{"compound": "AlN (amorphous)", "system": "reaction Al-N + CH3OH → Al-OCH3 + H-N of one molecule with one Al-N bond, at one 1.9 Å bond picked for a low transition state, with the attacked Al bonded to 4 N, and the leaving N to 5 Al at angles of 85°, 96°, 104° and 133° to the bond, in the product", "method": "r2SCAN+rVV10", "remark": "a learned potential made the glass; other bonds change too; the attacked bond doesn't fully break", "Bader charge on the attacked Al atom [e]": 2.42, "partial charge (Bader) on the leaving N [e]": -2.23, "Bader charge of the oxygen from the molecule [e]": -1.38, "AIM charge on the hydrogen atom being transferred [e]": 0.48}